DFT results

Q: What does rev-vdW-DF2 give for AgCoTe4 (space group P2/m) (under biaxial strain of +0.75% in the (001) plane)?
A: The density of states within about 0.2 eV of the Fermi level is 0.560 states/eV per atom, the energy relative to the unstrained cell is 0.723 meV/atom and the mean in-plane stress, positive in tension is 0.655 GPa.

Q: What does DFT (PBE) give for CoMn2Nb3B (space group Fd-3m)?
A: The volume is 14.0 Å³ per atom.

Q: What does GW (G₀W₀@PBE) give for hexagonal gallium nitride?
A: The calculated smallest direct gap is 2.917 eV.
When it is measured, the band gap is 3.4 eV (hexagonal).

Task: estimate the DFT (PBEsol) result for In7AlN7As (space group Pm).
Answer: density of states within about 0.4 eV of the Fermi level 0.061 states/eV per atom